First-principles data

compound & space group & system & functional & bond deficit of the ideal cut normalised to the bulk bond count (r_cut = 3.13 Å) [%] & ratio of undercoordinated to total atoms Nuc/N_tot for the ideal bulk truncation [%] \\
\hline
MoSi2 & I4/mmm, no. 139 & unsupported Ø 2.04 nm nanowire with [100] axial orientation, made, 78 atoms per repeat, as Mo26Si52 & r2SCAN meta-GGA & 13 & 37 \\
TaSi2 & P6222, no. 180 & unsupported Ø 0.58 nm nanowire with [10-10] axial orientation, made, 15 atoms per repeat, as Ta5Si10 & r2SCAN meta-GGA & 40 & 100 \\